Calculated properties

monoclinic O2Zr, Co on the Zr site, spin-2 center in the +1 charge state, symmetry close to C1 | DD-PBE0 on HSE06 geometries (remark: a lower, rearranged state exists; the ground state is unsure) | net spin on all the Co atoms: 2.54 electrons | net spin on all the O atoms: 1.47 electrons | net spin on all the Zr atoms: 0.00 electrons